Simulation summary

r²SCAN gives Ir$_{6}$NiRu (space group Cmmm) (+2.4% biaxial strain in the (001) plane) a distance from ruthenium to the furthest atom in its first coordination sphere of 2.759 Å and a (001) out-of-plane strain of -1.312 %.

r²SCAN gives MoRu3 (space group Pmm2) (+2% uniaxial strain along [010]) a distance from ruthenium to the furthest atom in its first coordination sphere of 2.754 Å and a mean ε$_{trans}$ of -0.472 %.

GGA-PBEsol gives Eu$_{2}$Co$_{3}$RuSi$_{4}$ (space group C222) (+2% uniaxial strain along [010]) a distance from ruthenium to the furthest atom in its first coordination sphere of 2.323 Å and a mean ε$_{trans}$ of -0.450 %.

r²SCAN predicts that ZrRuSi (space group Pnma) (-2.4% uniaxial strain along [001]) has a distance from ruthenium to the furthest atom in its first coordination sphere of 2.473 Å and a mean ε$_{trans}$ of 1.036 %.

r²SCAN gives NiRu3Co2 (space group Amm2) a distance from ruthenium to the furthest atom in its first coordination sphere of 2.679 Å.

r2SCAN+D3(BJ) gives RuO4 (space group C2/c) (-3% biaxial strain in the (100) plane) a distance from ruthenium to the furthest atom in its first coordination sphere of 1.688 Å and a (100) out-of-plane strain of 1.691 %.

r²SCAN gives Ru$_{3}$Ni$_{3}$Ge$_{2}$Si$_{2}$ (space group Cm) (-1% biaxial strain in the (010) plane) a distance from ruthenium to the furthest atom in its first coordination sphere of 3.167 Å and a (010) out-of-plane strain of 0.991 %.

r²SCAN predicts that Ca$_{2}$RuCoSn$_{4}$ (space group Amm2) has a distance from ruthenium to the furthest atom in its first coordination sphere of 3.252 Å.

r²SCAN gives Cr$_{4}$Ru (space group I4/m) (-3% biaxial strain in the (100) plane) (remark: doubtful) a distance from ruthenium to the furthest atom in its first coordination sphere of 2.824 Å.

r²SCAN gives Nb$_{3}$Mo$_{2}$Ru (space group Cmmm) (-1.5% biaxial strain in the (001) plane) a distance from ruthenium to the furthest atom in its first coordination sphere of 2.768 Å and a (001) out-of-plane strain of 1.020 %.

r²SCAN predicts that Ta$_{5}$CoRu$_{5}$Pt (space group Imm2) has a distance from ruthenium to the furthest atom in its first coordination sphere of 3.093 Å.

r²SCAN gives Rh$_{3}$Ru$_{5}$ (space group P2/m) (at 6 GPa) a distance from ruthenium to the furthest atom in its first coordination sphere of 2.679 Å and a (V − V$_{0}$)/V$_{0}$ of -1.799 %.

r²SCAN predicts that Ru$_{3}$Ga$_{2}$B$_{2}$ (space group Cmmm) (+3.6% uniaxial strain along [001]) has a distance from ruthenium to the furthest atom in its first coordination sphere of 2.558 Å and a mean ε$_{trans}$ of -1.351 %.

r²SCAN predicts that RuCo$_{3}$Si$_{8}$ (space group Cmmm) (at 8 GPa) has a distance from ruthenium to the furthest atom in its first coordination sphere of 2.401 Å and a (V − V$_{0}$)/V$_{0}$ of -3.700 %.

r2SCAN+D3(BJ) predicts that C$_{13}$H$_{16}$Ru (space group P$\bar{1}$) has a distance from ruthenium to the furthest atom in its first coordination sphere of 2.258 Å.

r²SCAN gives monoclinic Br4Cl2RuTl2 (space group C2/m) (-1.5% biaxial strain parallel to (010)) a distance from ruthenium to the furthest atom in its first coordination sphere of 2.510 Å and a (010) out-of-plane strain of 1.705 %.